DFT results

PBEsol predicts that CsAg2PS4 (#121) has an electron effective mass m* of 0.23 m₀.
HSE06+D3 predicts that hcp Ar has an electron effective mass m* of 0.60 m₀. Experiment gives Ar (solid, Fm-3m) an electron mass of 0.5 m_e (from Wannier series of Xe impurity, impurity exciton spectra).
TM gives Pb5HgS3Te3 (#156) (remark: doubtful) an electron effective mass m* of 0.33 m₀.
optB88-vdW gives BaPbPCl (#160) an electron effective mass m* of 0.30 m₀.
rVV10 predicts that C6H10N4O (#2) (at 0.5 gigapascals) has an electron effective mass m* of 2.53 m₀.
r²SCAN predicts that Cs2GeTe2 (#72) (remark: doubtful) has an electron effective mass m* of 1.14 m₀.
rVV10 gives Sc2BiSbSe6 (#8) (+1.5% shear, axes [001] and [010]) an electron effective mass m* of 0.42 m₀.
PBEsol gives SrIn2SnO6 (R-3) (+1% biaxial strain in the (0001) plane, other dimensions held) an electron effective mass m* of 0.32 m₀.
PBEsol gives Be2Zn5Se2Te5 (#160) an electron effective mass m* of 0.14 m₀.
mBJ+SOC gives Al8PAs3Sb4 (#5) (remark: doubtful) an electron effective mass m* of 0.39 m₀.
mBJ predicts that BaAl2ZrO6 (#14) has an electron effective mass m* of 1.30 m₀.
PBEsol gives InS (#58) (+3% shear, axes [010] and [001]) an electron effective mass m* of 0.24 m₀. As measured, unstrained InS (orthorhombic, Pnnm) has an electron mass of 0.4 m_e.